DFT results

Q: What does DFT (PBEsol) give for triclinic ordered OsSbTe0.75S0.25 [P1] (remark: doubtful: two programs disagree under PBEsol)?
A: The E_f is -0.12 eV/atom.

Q: What does optB88-vdW give for tetragonal Bi8PdRh2Zn [I4/mmm]?
A: The E_f is 0.03 eV/atom.

Task: estimate the MACE-MPA-0+D3(BJ) (machine-learned potential) result for SrZnO2 [P3121].
Answer: E_f -2.26 eV/atom

Task: estimate the mBEEF result for orthorhombic AgHfS4Y [Imma] (remark: doubtful: it includes the strain energy of another functional's geometry).
Answer: E_f -1.64 eV/atom

Task: estimate the rVV10 result for SrPb2I2Br4 [Pm].
Answer: E_f -1.49 eV/atom

Task: estimate the HSE06 hybrid DFT result for rhombohedral IPSrZr [R3m] (remark: doubtful: it includes the strain energy of another functional's geometry).
Answer: E_f -1.14 eV/atom

Task: estimate the r2SCAN meta-GGA result for tetragonal CuFeSb [P4/nmm].
Answer: E_f 0.05 eV/atom

Q: What does r²SCAN+SOC give for hexagonal SnYbZn [P63mc] (remark: doubtful: it includes the strain energy of another functional's geometry)?
A: The E_f is -0.60 eV/atom.

Q: What does DFT (PBEsol) give for tetragonal Au5ScY4 [P4/mmm]?
A: The E_f is -0.85 eV/atom.

Task: estimate the r2SCAN meta-GGA result for triclinic ordered Sn2SbTe2.5Se1.5 [P1].
Answer: E_f -0.20 eV/atom

Q: What does rev-vdW-DF2 give for a two-dimensional crystal of monoclinic ordered GeSe0.5Te0.5 [P21/m] (1 ML)?
A: The E_f is -0.09 eV/atom.

Q: What does DFT-LDA give for rhombohedral BiO6Pb2Sc [R-3] (remark: doubtful: it includes the strain energy of another functional's geometry)?
A: The E_f is -1.88 eV/atom.